Simulation summary

Formula & Space group & System & Theory & Result & experimental value \\
\hline
TlBi & Pm$\bar{3}$m & at 1.5 GPa & PBEsol & cell length a 3.846 Å; ρ 12.06 g/cm^3; average nearest-neighbor distance 3.331 Å; shortest bond length from Bi to its first coordination sphere 3.331 Å; distance from bismuth to the furthest atom in its first coordination sphere 3.331 Å; volumetric strain -2.945 % & TlBi (CsCl type (B2), Pm-3m) at ambient pressure: a = 3.99 Å \\
Pb4FeRuTa2O12 & I4/mmm & - & PBEsol & cell length a 5.631 Å; c 16.06 Å; ρ 10.04 g/cm^3; average nearest-neighbor distance 2.114 Å & - \\